NiCuSn6 [R-3, rhombohedral], Co atom occupying a Ni lattice site, 1-in-4 replacement by DFT-HSE06 -> density of electronic states g(E) within roughly 0.4 eV on either side of the Fermi level 0.378 states/eV per atom
Sc2Ni2Si [Immm], Ga substituting for Si, 25% Ga by r2SCAN-L -> density of electronic states g(E) within roughly 0.4 eV on either side of the Fermi level 0.746 states/eV per atom
HfNi6Si4 [P-6m2, hexagonal], neutral H at an interstitial site, 33 atoms/cell by HSE12s -> density of electronic states g(E) within roughly 0.4 eV on either side of the Fermi level 0.335 states/eV per atom
Fe4Co5Al3 [Imm2, orthorhombic] by DFT (LDA) -> density of electronic states g(E) within roughly 0.4 eV on either side of the Fermi level 0.645 states/eV per atom, spin polarization near the Fermi level -14.24 %, largest atomic spin magnetic moment 2.533 Bohr magnetons